Computed values

GGA-PBEsol gives the band of the bend of NH bonded to two Si (the lower in wavenumber of 2 such; one mode per cell) on amorphous Si3N4 with 4.3 F and 4.3 NH per nm² (1.2 nm² cell) (remark: such values missed their lab check in r2SCAN+rVV10; one small patch, and a learned potential made the glass) a harmonic wavenumber of 988 cm⁻¹.
r2SCAN-D4//ωB97X-D3(BJ) predicts that the gas-phase dissociative electron attachment e⁻ + Zn(EtCp)2 → Zn(EtCp)⁻ (as loosely held pieces) + EtCp (remark: not checked against measurements) has a reaction threshold energy from thermochemistry at 0 K of 0.64 eV.
ωB97M-V/SMD//B3LYP-D4 with 12 explicit outer waters and a learned potential's vibrations gives the aqueous conversion of [FeCl3(H2O)3]⁻ (octahedral, quintet) to [FeCl3(H2O)]⁻ (tetrahedral, quintet) (balanced by liquid water) (remark: not checked against measurements; unsure by about 10 kJ/mol) a standard Gibbs free energy change at 25 °C of 23.0 kJ mol⁻¹.
transition-state theory on r2SCAN+rVV10 predicts that the reaction O-H* + MoCl5 → O-MoCl4* + HCl at a full inhibitor layer of 3-hexyne (bound by hexyne + H* → C6H11*; 2.7 per nm²) on amorphous TiO2 with 4.1 OH per nm² (1.46 nm² cell, gas at 10 Pa) (remark: not checked against measurements; from a constrained structure, not a true saddle; one patch of a glass that a learned potential made; with estimated vibrations) has a log10 of the net turnover frequency in s⁻¹ at 250 °C, neglecting competing reactions of 1.3, a log10 of the net turnover frequency in s⁻¹ at 400 °C, neglecting competing reactions of 0.7 and a log10 of the net turnover frequency in s⁻¹ at 550 °C, neglecting competing reactions of 0.3.
HSE predicts that Ti substituting for Hf in monoclinic hafnium dioxide (in its lowest form at each charge) (remark: the supercell may bias an open shell's anisotropy; not checked against measurements) has a ∂E^f/∂ε_biax, (001) plane, tensile ε > 0, q = +1, EF = VBM of 102 meV/% and a dE_f/dε (uniaxial stress ∥ [100], tensile ε > 0, q = +1, EF = E_VBM) of 45 meV/%.
r2SCAN+rVV10 with HSE06 band edges predicts that Co substituting for W in 2H-tungsten disulphide (No. 194) (remark: less sure for a partly filled d or f shell; a charge may not be stable; this method missed its lab check) has a donor level (+/0) above Ev of 0.05 eV, a donor level (+/0) below Ec of 1.53 eV, an acceptor level (0/−) above Ev of 0.73 eV, an acceptor level (0/−) below Ec of 0.85 eV, a double acceptor level (−/2−) above Ev of 0.96 eV and a double acceptor level (−/2−) below Ec of 0.62 eV.
scalar-relativistic Hartree-Fock gives a pair of neutral Y atoms in vacuum (lowest electronic state found, classical scattering by the repulsive part of the potential, by centre-of-mass energy) (remark: not checked against measurements) a transport cross section at 100 eV of 5.16 Å², a transport cross section at 300 eV of 3.17 Å², a transport cross section at 1000 eV of 1.65 Å² and a transport cross section at 3000 eV of 0.851 Å².
rev-vdW-DF2 predicts that an ordered monolayer of the thiol C2H6S (R-SH → RS* + ½ H2, R = ethyl) on pristine (0001) facet of Co (5.44 molecules per nm², 2 per cell) (remark: not checked against measurements) has a ΔE_rxn per molecule (vs uncoated surface + gas, negative if favourable) of -1.77 eV, a ΔE_rxn per unit area (vs uncoated surface + gas, negative if exothermic) of -9.6 eV/nm² and a surface work function prior to functionalisation of 5.23 eV.
RPBE gives Sn3/Ti(0001) (lowest form found, unreacted with the surface) (remark: the same calculation in r2SCAN+rVV10 missed its lab check; the slab's magnetism may be an artefact) an Eb/n relative to isolated adatoms (positive = attractive) of 0.02 eV, a ΔE for detaching one adatom to infinite separation on the surface of -0.01 eV and an Eb/n relative to isolated gas-phase atoms (positive = bound) of 3.81 eV.
r2SCAN ΔSCF on r2SCAN+rVV10 geometries gives a Se atom (bonded to 2 H, and to Ru of the surface) of intact adsorbed H2Se on pristine ruthenium (0001) substrate (coverage 0.99 per nm²) (remark: not checked against measurements; at best metastable, as a reacted form is lower) a shift in Se 3d5/2 core ionisation energy (binding energy plus adsorbate-free surface work function) relative to selenium attached to 2 H in H2Se gas of -1.32 eV, a Se 3d5/2 binding-energy shift excluding final-state relaxation, with the pre-adsorption surface work function added (reference: Se bonded to 2 H in gas-phase H2Se) of 2.10 eV and a final-state (FS) term of the Se 3d5/2 CLS (ref. Se bound to 2 H in H2Se gas, adsorbate-free surface WF added) of -3.42 eV.
scalar-relativistic r2SCAN predicts that a pair of neutral Zn and Ag atoms in vacuum (lowest electronic state found, spin-unrestricted) has a spin-squared expectation value ⟨S²⟩ at 0.7 Å of 0.76, a spin-squared expectation value ⟨S²⟩ at 0.8 Å of 0.76, a spin-squared expectation value ⟨S²⟩ at 0.9 Å of 3.76, a spin-squared expectation value ⟨S²⟩ at 1 Å of 3.76, a spin-squared expectation value ⟨S²⟩ at 1.1 Å of 0.79 and a spin-squared expectation value ⟨S²⟩ at 1.2 Å of 0.76.
PBEsol on r2SCAN+rVV10 geometries gives a free-standing (0001) film of 4 cation layers cut from hexagonal (P-3m1) La2O3 (indexed on a 3.9 × 3.9 × 6.1 Å cell, 2×2 cell, with 3 H2O taken up on each face per 53 Å² cell) (remark: not checked against measurements; the film left that phase as it relaxed, and what it became depends on the search; the phase may yet survive in DFT) a slab energy in excess of the bulk crystal and free H2O at 0 K, divided by the total area of both surfaces of -0.413 J m⁻² and an energy relative to the bulk hexagonal (P-3m1) phase and free H2O at 0 K of -172.2 meV per cation.
PBEsol ΔSCF on r2SCAN+rVV10 geometries predicts that a surface Zn atom (bonded to 3 O, and to O of the adsorbate; 1.6 Å below the adsorbate-free surface's top heavy atom) beside intact adsorbed iPrOH on clean amorphous InGaZnO4 (coverage 0.86 per nm²) (remark: its lab check passed, but had no case like this; one small patch, and a learned potential made the glass) has a binding energy offset of the zinc 2p3/2 photoemission peak from the substrate's own peak of 0.31 eV.
optB88-vdW//rev-vdW-DF2 predicts that the reaction Ni(EtCp)2* + H* → Ni(EtCp)* + EtCpH* on Ni-terminated δ-Ni2Si(100) (axes b < a < c) (EtCpH: 1-ethylcyclopentadiene) (remark: this method puts whole depositions too far uphill) has a surface reaction energy ΔE, each adsorbate in its own cell of -2.66 eV.
optB88-vdW//rev-vdW-DF2 gives HCO(ads) → CH(ads) + O(ads) on Mo(110) at an O precoverage of 10.7 nm⁻² (1.12 nm² cell) (remark: the same calculation in rev-vdW-DF2 missed its lab check on clean surfaces' barriers; the layer has a lower arrangement that the search missed; the barrier may be far too high, as the path may not begin at the reactant's lowest pose) a forward activation barrier from the adsorbed reactant of 1.26 eV, a reverse activation barrier from the separately adsorbed products of 2.60 eV and a change in transition-state energy from the clean surface, with both energies relative to the gas of 1.49 eV.
ωB97X-D3(BJ) gives gaseous SnCl(NH2)2⁻ (singlet, anion of: diamidochlorotin) a Sn–Cl distance of 2.574 Å, a Sn–N interatomic distance (central atom to ligand) of 2.097 Å, a ∠Cl–Sn–N of 95 degrees and a nitrogen–tin–nitrogen angle of 92 degrees.
HSE predicts that a •C≡C3 dangling-bond defect centered on a top-layer Si site near the SiO2/4H-SiC{0001} interface (model 4) (0.9 Å into the 4H-SiC from interface 1, the Si face, (0001), of 4H-SiC against SiO2, total charge 0, reaction: C• + H2S → C-SH + H) (remark: one path at one site in one model; the released atom ends up bonded, not free; not checked against measurements) has an Ea (forward) of 1.02 eV, a reverse activation energy of 2.32 eV and a reaction energy ΔEr (EFS − EIS) of -1.30 eV.
scalar-relativistic Hartree-Fock predicts that a pair of neutral Ir atoms in vacuum (lowest electronic state found, classical scattering by the repulsive part of the potential, by centre-of-mass energy) (remark: not checked against measurements) has a transport cross section at 100 eV of 5.32 Å², a transport cross section at 300 eV of 3.64 Å², a transport cross section at 1000 eV of 2.23 Å² and a transport cross section at 3000 eV of 1.32 Å².
scalar-relativistic LDA predicts that a pair of neutral Na and Zr atoms in vacuum (lowest electronic state found, relative to the separate atoms) (remark: not checked against measurements) has an interatomic potential at 0.2 Å of 8337.6 eV, an interatomic potential at 0.25 Å of 5193.5 eV, an interatomic potential at 0.3 Å of 3384.3 eV, an interatomic potential at 0.35 Å of 2307.6 eV, an interatomic potential at 0.4 Å of 1641.3 eV and an interatomic potential at 0.45 Å of 1207.6 eV.
RPBE on rescaled r2SCAN geometries predicts that a freestanding NW (wire axis ∥ [2-1-10], D = 0.47 nm) of palladium silicide (No. 189) (8 atoms per repeat, as Pd5Si3) (remark: partly reconstructed from the ideal cut; functionals differ widely on its moments) has a max. site magnetic moment of 0.11 Bohr magnetons, a lowest signed atom-resolved magnetic moment (positive along the largest moment) of 0.03 Bohr magnetons and a signed sum of atomic magnetic moments in the 8-atom cell of 0.62 Bohr magnetons.
transition-state theory on r2SCAN+rVV10 (no better than guessing on published processes) predicts that the initial uptake of MoO2Cl2 with no inhibitor on pair of bare Mo(110) and, as its reference, amorphous InGaZnO4 with 6.9 OH/nm² (precursor at 10 Pa) (remark: this method missed its lab check on sticking probabilities; first steps on ideal surfaces, not a film's selectivity; one patch of a glass that a learned potential made; the slab has a lower form; this approach missed its lab check on selectivity; uptake on InGaZnO4 may be too high; uptake on Mo(110) may be too high) has a decadic logarithm of the uptake rate ratio r(Mo(110))/r(InGaZnO4) at 250 °C of 0.0.
r2SCAN with spin–orbit coupling gives Pd2Ca3 (No. 148) (r2SCAN structure) a ρ₀λ product along a (constant mean free path approximation) of 35.1 ×10⁻¹⁶ Ω m², a ρ₀λ product along c (constant mean free path approximation) of 26.1 ×10⁻¹⁶ Ω m² and a resistivity-mean free path product ρλ in the constant-λ approximation (from the orientationally averaged conductivity) of 31.5 ×10⁻¹⁶ Ω m².
r2SCAN-D4//ωB97X-D3(BJ) gives dissociative electron capture by gaseous WSCl4 to give WCl4⁻ and atomic sulfur (remark: not checked against measurements) a reaction threshold energy from thermochemistry at 0 K of 2.31 eV.
r2SCAN-D4//ωB97X-D3(BJ) gives the gas-phase dissociative electron attachment e⁻ + MgHEt → MgH⁻ + C2H5 (remark: not checked against measurements) a reaction threshold energy from thermochemistry at 0 K of 1.37 eV.
r2SCAN+rVV10 predicts that anatase TiO2 with 1 In for Ti and 1 F for O in 8 formula units (lowest arrangement found, stress-free, space group Cmm2, the ideal anatase cell's axes a ≤ b) (remark: this method missed its lab check) has a soft-mode frequency along the a axis of 256 cm⁻¹, a soft TO mode frequency for E ∥ b of 117 cm⁻¹, a soft-mode frequency ωs in the c direction of 350 cm⁻¹, a relative weight of the soft mode in the phonon part of the permittivity (E ∥ a) of 0.34, a ratio of the soft-mode dielectric strength to the ionic permittivity along b of 0.28 and a relative weight of the soft mode in the phonon part of the permittivity (E ∥ c) of 0.56.
GGA-PBEsol predicts that an individual Cu ad-atom on Cu(100) whose topmost layer has one in four atoms replaced by Pd (remark: not checked against measurements; the added element's arrangement is assumed) has an Ed (hopping, easiest direction) of 0.635 eV and a barrier for replacement of a surface-layer atom by the adatom (exchange process) of 0.956 eV.
LAK on r2SCAN geometries predicts that an O atom (bonded to 4 In; 3.36 Å from the defect) at interstitial H (charge +1; as a hydroxyl; nearest metals In at 2.5 Å, In at 2.6 Å, In at 2.7 Å, In at 2.8 Å and In at 3.0 Å) in amorphous In2O3 (a-In2O3) (remark: such values missed their lab check; a learned potential made the glass) has a NQCC C_Q for ¹⁷O of -3.37 MHz.
binary-encounter-Bethe (BEB) theory on Hartree-Fock orbitals with an ωB97M-V threshold predicts that gaseous SnH2F2 (name: difluorodihydridotin) (remark: not checked against measurements) has an electron impact energy at maximum σ_ion of 93 eV.
RPBE on rescaled PBEsol geometries gives the B step (close-packed, with a triangular microfacet) on the (111) surface of Rh (Fm-3m) (unreconstructed, one layer high) (remark: not checked against measurements; not resolved from the numerical error) a step-step interaction coefficient A (energy per unit length A/w², terrace width w) of 161 meV Å.
r2SCAN-D4//PBE0-D3(BJ) predicts that the gas-phase reaction Sc(vinyl)Cl2 → ScCl2 + vinyl (remark: not checked against measurements) has a bond-breaking enthalpy at 298 K of 325.6 kJ mol⁻¹.
r2SCAN+rVV10 predicts that polar orthorhombic (Pca21) HfO2 with Lu on 6.25% of the cation sites and compensating vacancies on 1.56% of the O sites (stress-free, one quasi-random Hf30Lu2O63 cell, uniform polarization reversal with the polar and spacer layers swapping roles) (remark: not checked against measurements; another path to the same state is lower) has a ΔEsw (switching barrier) of 99.9 meV per formula unit.
r2SCAN+rVV10 gives V_S–V_S (adjacent, same plane) in free-standing 1T-HfS2 monolayer (remark: depends on the cell's size; not checked against measurements) a pairing energy (neutral pair from neutral constituents, positive if bound) of -0.23 eV.